Simulation summary

formula  case  method  remark  result
amorphous SiO2 with 4.1 OH groups/nm²  C atom (in C4H12NSi; bonded to 3 H and Si; one of 2 alike) of the adsorbed product of the step O-H* + SiMe2(NMe2)2 → O-SiMe2(NMe2)* + HNMe2, θ = 0.69 nm⁻²  PBEsol ΔSCF on r²SCAN+rVV10 geometries  its lab check passed, but had no case like this; one small patch, and a learned potential made the glass; the surface is metastable, as it has a lower form; the product may have lower forms  C 1s BE (vs. E_vac of the adsorbate-free surface, one-point calibration to experiment) 290.00 eV
adsorbate-free Ru(0001)  C atom (bonded to H and 2 C) of intact adsorbed pyridine, θ = 0.99 nm⁻²  PBEsol ΔSCF on r²SCAN+rVV10 geometries  its lab check passed, but had no case like this  C 1s core-level binding energy relative to E_F (calibrated against one experimental peak) 284.64 eV
adsorbate-free Mo(110)  C atom (bonded to O and Mo; one of 3 alike) of intact adsorbed Mo(CO)6, θ = 0.89 nm⁻²  PBEsol ΔSCF on r²SCAN+rVV10 geometries  its lab check passed, but had no case like this; partly dissociated, with a bond stretched by over 18%  C 1s core-level binding energy relative to E_F (calibrated against one experimental peak) 286.06 eV